At the r²SCAN+U level, orthorhombic Br2 Co1 F1 Li1 (space group Ibam) shows a mass per unit volume of 3.58 g/cm3 and a formation energy ΔEcp relative to the most competing phases of 65 meV/atom. According to PBEsol, tetragonal lanthanum scandium cobalt carbide LaScCo2C2 (space group P-4m2) has an atomic volume of 14.5 A^3/atom. At the r²SCAN+rVV10 level, monoclinic zinc hafnium sulfide Zn3HfS5 (space group Pm) shows a calculated minimum direct energy gap of 1.73 eV. At the HSE06 level, monoclinic Cr2 Rb2 S1 Te2 (space group P2/m) shows a calculated minimum direct energy gap of 1.57 eV. According to r2SCAN, ZnGa2SiN4 (space group Pc) has a mass per unit volume of 5.55 g/cm3, a formation energy ΔEcp relative to the most competing phases of 9 meV/atom and a cohesive energy Ec of 4.67 eV atom⁻¹. According to r2SCAN, tetragonal Mn-Cu-Al compound Mn2CuAl3 (space group P4/mmm) has a mass per unit volume of 5.21 g/cm3, a formation energy ΔEcp relative to the most competing phases of 2 meV/atom, a cohesive energy Ec of 3.82 eV atom⁻¹ and a total DOS at the Fermi energy of 0.36 per eV per atom. According to GW (G0W0 from r²SCAN), BF3 (space group P21/c) has a calculated E_gap of 14.50 eV. According to r²SCAN+U, orthorhombic Mo1 O4 P1 (space group Cmcm) has a magnetic moment per atom of 0.00 Bohr magnetons per atom. At the r2SCAN level, trigonal Mg-Hf-Zn compound MgHfZn2 (space group P3) shows a mass per unit volume of 7.90 g/cm3, a formation energy ΔEcp relative to the most competing phases of 78 meV/atom, a cohesive energy Ec of 2.89 eV atom⁻¹ and a total DOS at the Fermi energy of 0.46 per eV per atom. At the r2SCAN level, orthorhombic sodium niobate (space group Pna2_1) shows an E_f of -2.74 eV atom⁻¹. Experiment gives NaNbO3 (orthorhombic, Pbcm) a formation enthalpy of -1287 kJ/mol, or -2.668 eV/atom (298 K). At the r²SCAN+rVV10 level, tetragonal I2 O1 W1 (space group P4_2/mmc) shows a mass per unit volume of 7.24 g/cm3, a formation energy ΔEcp relative to the most competing phases of 147 meV/atom, a cohesive energy Ec of 4.32 eV atom⁻¹ and a total DOS at the Fermi energy of 0.34 per eV per atom. According to r2SCAN, rhombohedral indium vanadium fluoride InVF6 (space group R-3) has an atomic volume of 13.5 A^3/atom.